compound  case  theory  remark  Zr 3d CLS referenced to the mean line inside the orthorhombic Hf0.5Zr0.5O2 without the defect [eV]  initial-state (ground-state) contribution to the Zr 3d CLS vs. the mean line in pristine orthorhombic Hf0.5Zr0.5O2 [eV]  Zr 3d core-level shift due to final-state effects, taking as reference the mean line inside the defect-free orthorhombic Hf0.5Zr0.5O2 film [eV]
orthorhombic Hf0.5Zr0.5O2(100) on amorphous SiO2  Zr atom (bonded to 1 H at 1.88 Å and 8 O at 2.11 to 2.62 Å; bonded to the added H; 4.0 Å into the orthorhombic Hf0.5Zr0.5O2 from the interface) at interstitial H (charge -1; 4.2 Å into the orthorhombic Hf0.5Zr0.5O2 from the interface) in a stack  PBEsol ΔSCF on HSE06 geometries  atoms' shifts narrowly missed their lab check; one small model of the interface; the alloy is an ordered stand-in  -0.41  -0.22  -0.19